Computed values

Q: What does r2SCAN+U give for Sr2FeO3Cl [P4/nmm] (at 600 K)?
A: The median phonon group velocity (heat-carrying modes, κ$_{max}$ direction) is 2.4 km s⁻¹ and the median phonon scattering time for heat-carrying modes in the direction of best heat conduction is 2.7 ps.

Task: estimate the r2SCAN+U result for CrF$_{6}$GaIn [C2] (at 300 kelvin).
Answer: κ-weighted median phonon group velocity for transport along the least conductive direction 1.1 km s⁻¹ and τ$_{median}$ of heat carriers along the axis of smallest κ 2.8 ps

Task: estimate the r2SCAN+rVV10 result for NbS2Br2 [C2/m] (at 300 K).
Answer: median phonon group velocity (heat-carrying modes, κ$_{max}$ direction) 2.3 km s⁻¹ and median phonon scattering time for heat-carrying modes in the direction of best heat conduction 17 ps

Task: estimate the r2SCAN+rVV10 result for GaInMnS$_{4}$ [R3m] (at 300 kelvin).
Answer: κ-weighted median phonon group velocity for transport along the least conductive direction 1.4 km s⁻¹ and τ$_{median}$ of heat carriers along the axis of smallest κ 52 ps